bare Si(001) slab with the (2×1) reconstruction, band of the Si-Si stretch of Si bonded to two Cl and two Si (mixed with the symmetric Si-Cl stretch of Cl bonded to Si; the higher in wavenumber of 2 such; one mode per cell) at the reacting site after the step SiCl2(g) → SiCl2* (at the two atoms of one dimer (bare Si and bare Si)), 2.4 nm² surface cell
functional: DFT-PBEsol
remark: not checked against measurements; the product may have lower forms; rough, from few k-points
per-cell infrared absorption intensity summed over x and y in the surface plane: 0.3 km/mol

amorphous SiO2 with 4.1 OH per nm², band of the bend of SiH bonded to two Cl and O (the lower in wavenumber of 2 such; one mode per cell) at the reacting site after the step O-H* + SiHCl3 → O-SiHCl2* + HCl, 1.5 nm² cell
functional: rev-vdW-DF2
remark: not checked against measurements; one small patch, and a learned potential made the glass; the product may have lower forms
IR band intensity per simulation cell (electric field along the surface normal): 27 km/mol